Calculated properties

At the DFT (r2SCAN) level, AlMg14CuO16 (space group P4/mmm) shows an atomic volume of 9.3 Å³/atom.